DFT results

Ca2Co3Ge5 (No. 72) by r2SCAN -> ρ_calc 6.32 g/cm^3, E_compound − E_competing phases 31 meV per atom, cohesive energy of the solid 4.13 eV/atom, electronic density of states at the Fermi level N(EF) 0.34 per eV per atom
Li3RuO4 (No. 13) by HSE06 -> calculated E_gap 2.82 eV
YCrFeSi2 (No. 119), double counting: fixed, kelvin: 600 by PBEsol+DMFT at 600 K with a fixed double counting, paramagnetic -> calculated paramagnetic-phase band gap from dynamical mean-field theory 0.0 eV, DMFT local moment m_loc on long timescales 2.1 μB, instantaneous local moment (DFT+DMFT) 2.81 μB
TiCo3B2 (No. 191), ISPIN = 1 by PBE -> E_form -0.47 eV/atom
Ga5O6 (No. 12) by r2SCAN -> atomic volume 11.8 Å³ per atom
wurtzite-derived BeSiN2 by HSE06 -> calculated E_gap 6.50 eV
SrLa2O3(O2) (No. 194) by r2SCAN -> total magnetic moment per atom 0.00 Bohr magnetons per atom
Cr2N (No. 164) by PBEsol -> E_form -0.40 eV/atom [observed: Cr2N (P-31m): formation enthalpy = -30 kcal/mol, or -0.434 eV/atom (298.15 K)]
Ta2AlC MAX phase (P63/mmc) by r2SCAN -> atomic volume 14.3 Å³ per atom
NbTeBr3 (No. 13) by r2SCAN+D4 -> atomic volume 30.6 Å³ per atom
CrSiS3 (No. 64) by PBE -> largest local moment 2.64 μB, μ_0M_s 0.00 T, min(E_non-FM) − EFM -68 meV per magnetic atom
Pd2GaSn (No. 194) by r2SCAN -> ρ_calc 9.67 g/cm^3, E_compound − E_competing phases 51 meV per atom, cohesive energy of the solid 4.10 eV/atom, electronic density of states at the Fermi level N(EF) 0.29 per eV per atom